Calculated properties

compound; system; theory; remark; thermochemical onset at 0 K [eV]
CoF(CO)⁻ formation through loss of neutral CO in DEA to gaseous CoF(CO)2; -; CCSD(T)//ωB97X-D3(BJ); not checked against measurements; -0.88
gas-phase dissociative ionization e⁻ + BBr3(NCMe) → BBr3 + MeCN⁺ + 2 e⁻; NCMe: acetonitrile; PBE0-D3(BJ)//ωB97X-D3(BJ); not checked against measurements; 12.34
Hf(OH)2⁺ + OH⁻ channel in the electron-impact ion-pair dissociation of gas-phase Hf(OH)3; -; r²SCAN-D4//ωB97X-D3(BJ); not checked against measurements; 10.35
electron-induced loss of a singly charged hydrogen cation from gas-phase SbH2(SH) leaving neutral SbH(SH) and 2 free electrons; -; r²SCAN-D4//ωB97X-D3(BJ); not checked against measurements; 16.17
electron-impact dissociative attachment of Nb(O)H gas forming NbO and H⁻; -; r²SCAN-D4//ωB97X-D3(BJ); not checked against measurements; 1.99
the gas-phase dissociative ionization e⁻ + GaCl(NMe2) → Ga(NMe2)⁺ + Cl + 2 e⁻; -; CCSD(T)//ωB97X-D3(BJ); not checked against measurements; 9.95
gas-phase ion-pair formation e⁻ + Ru(acac) → Ru⁺ + acac⁻ + e⁻; acac: acetylacetonato; PBE0-D3(BJ)//ωB97X-D3(BJ); "not checked against measurements; a ground state's spin is unsure; an atom's spin-orbit lowering may be too small"; 7.83
IrI(CO)2⁻ formation through loss of neutral CO in DEA to gaseous IrI(CO)3; -; B2GP-PLYP-D3(BJ)//ωB97X-D3(BJ); not checked against measurements; -0.65